{"compound": "cesium lead cadmium chloride (Cs2PbCdCl6)", "space_group": "P4/mmm", "method": "DFT-r2SCAN", "formation enthalpy [eV/atom]": -1.8}
{"compound": "PtBi2 intermetallic", "space_group": "I4/mmm", "system": "(100) facet, film thickness 6.8 Å", "method": "DFT-PBEsol", "DOS within ~0.2 eV of EF [states/eV per atom]": 0.571}
{"compound": "GeSi2N4", "space_group": "P21/m", "system": "(010) surface, 7.4 Å film", "method": "DFT-PBE", "remark": "doubtful: it includes the strain energy of another functional's geometry", "surface energy σ [J/m^2]": 2.4}
{"compound": "hafnium tantalum niobium carbide (HfTaNbC3)", "space_group": "Imm2", "system": "(010) facet, film thickness 6.7 Å", "method": "DFT-r2SCAN", "DOS within ~0.2 eV of EF [states/eV per atom]": 0.237}
{"compound": "L10 CoPt(110)", "system": "film thickness 3.8 Å", "method": "DFT-PBEsol", "DOS within ~0.2 eV of EF [states/eV per atom]": 1.511, "spin polarization near the Fermi level [%]": -78.00, "max. atomic spin moment ms [Bohr magnetons]": 2.077}
{"compound": "FeCoNi intermetallic", "space_group": "I4mm", "system": "(100) facet, film thickness 6.1 Å", "method": "WC", "E_vac − EF [eV]": 4.0}
{"compound": "Al2NP(11-20)", "space_group": "P3m1", "system": "film thickness 5.2 Å", "method": "rSCAN", "remark": "doubtful: it includes the strain energy of another functional's geometry", "surface energy σ [J/m^2]": 0.8}
{"compound": "BaAu2 intermetallic", "space_group": "P6/mmm", "system": "(11-20) facet, film thickness 12.0 Å", "method": "DFT-PBE", "remark": "doubtful", "DOS within ~0.2 eV of EF [states/eV per atom]": 0.269}
{"compound": "TiNb2Mo4 intermetallic", "space_group": "Cm", "system": "substitutional tin on the niobium site (14-fold site), site fraction 1/8", "method": "PET-OMAD-S (machine-learned potential)", "ΔE_sub [eV]": -0.3}
{"compound": "SnCSi6", "space_group": "Pm", "method": "GFN1-xTB (tight binding)", "polycrystalline shear wave velocity [km s⁻¹]": 3.702, "ΘD (elastic) [K]": 454.2}
{"compound": "tantalum selenide (TaSe2)", "space_group": "P6_3/mmc", "system": "free-standing 2D crystal, 1-layer slab", "method": "PBE+D3(BJ)", "cleavage energy Ecl [J/m^2]": 0.6}
{"compound": "scandium sulfide (Sc2S3)", "space_group": "C2/m", "method": "DFT-PBEsol", "shortest interatomic contact [Å]": 2.538}
{"compound": "zinc-blende SiGe", "space_group": "F-43m", "system": "(110) surface, 5.9 Å film, hydrogen-capped", "method": "HSE06@PBE", "ionization energy [eV]": 5.1}
{"compound": "tetragonal scheelite BiVO4", "space_group": "I41/a", "system": "(001) surface, 8.7 Å film", "method": "SCAN", "ionization energy [eV]": 7.5}
{"compound": "vacancy-ordered double perovskite Cs2SnCl6(110)", "system": "film thickness 3.7 Å", "method": "PET-MAD-S 1.6 (machine-learned potential)", "surface energy σ [J/m^2]": 0.1}
{"compound": "tantalum vanadium nitride (TaVN)", "space_group": "P4/nmm", "system": "(100) facet, film thickness 6.1 Å", "method": "DFT-r2SCAN", "magnetic moment [μB per atom]": 0.3}
{"compound": "Nb3Al5 intermetallic", "space_group": "Pmmm", "method": "RPBE", "DOS within ~0.4 eV of EF [states/eV per atom]": 0.513}
{"compound": "PdPt intermetallic", "space_group": "P4/nmm", "system": "(100) facet, film thickness 4.1 Å", "method": "EAM (force field)", "surface energy σ [J/m^2]": 2.2}
{"compound": "GeSi2C2Sn", "space_group": "Cm", "system": "(010) surface, 5.1 Å film", "method": "DFT-r2SCAN", "⟨dNN⟩ [Å]": 1.977, "extent of the slab's atomic coordinates along the surface normal [Å]": 4.562, "shortest interatomic contact [Å]": 1.771}
{"compound": "ordered InP0.5As0.25Sb0.25", "space_group": "Pm", "system": "neutral phosphorus-on-arsenic antisite defect, simulation box of 32 atoms", "method": "DFT-PBEsol", "average outward displacement of the defect's nearest neighbors [Å]": -0.064, "max. displacement of host atoms [Å]": 0.070}
{"compound": "titanium vanadium silicide (TiVSi4)", "space_group": "P2/c", "system": "(001) facet, film thickness 8.1 Å", "method": "DFT (LDA)", "E_vac − EF [eV]": 4.4}
{"compound": "tetragonal BiOBr", "space_group": "P4/nmm", "system": "neutral bismuth vacancy, simulation box of 24 atoms", "method": "r²SCAN+D3(BJ)", "average outward displacement of the defect's nearest neighbors [Å]": 0.244, "max. displacement of host atoms [Å]": 0.246}
{"compound": "tungsten ruthenium oxide (WRuO4)", "space_group": "Cmmm", "method": "PW91", "DOS within ~0.2 eV of EF [states/eV per atom]": 0.496, "G_Hill [GPa]": 103.0, "E_Hill [GPa]": 272.4}
{"compound": "TaNbC", "space_group": "P2/m", "system": "neutral Ta vacancy, 24-atom cell", "method": "DFT-PBE", "DOS within ~0.4 eV of EF [states/eV per atom]": 0.495}